First-principles data

When the reaction La-O-H* + Hf(NMe2)4 → La-O-Hf(NMe2)3* + HNMe2 (next cycle's ligand exchange; following O-H* + LaCp3 → O-La(C5H5)2* + CpH and then O-La(C5H5)2* + H2O → O-La(C5H5)(OH)* + CpH and then O-La(C5H5)(OH)* + H2O → O-La(OH)2* + CpH; the grafted La is bonded to two O and two OH of the surface) on low-cristobalite SiO2(101) with 4.9 single silanol groups per square nanometre (1.63 nm² cell) is calculated with rev-vdW-DF2//r2SCAN+rVV10 (remark: r2SCAN+rVV10 missed its lab check on barriers; a barrierless path may exist; a lower path may exist; other bonds change too), the activation energy from the adsorbed state is 0.75 eV.
When the etch step (*Si)GeI3 + H(g) → *Si• + GeHI3(g) (H• breaking the last Ge-Si back bond, from the Ge side) on (111) surface of silicon with one H atop every top-layer Si atom (1.15 nm² cell) is calculated with HSE06-D3(BJ)//r2SCAN+rVV10 with a ωB97M-V cluster correction (remark: r2SCAN+rVV10 missed its lab check on barriers; semilocal DFT tends to lower or remove radicals' barriers), the activation energy from the adsorbed state is 0.33 eV and the energy of the transition state relative to the isolated reactants is 0.39 eV.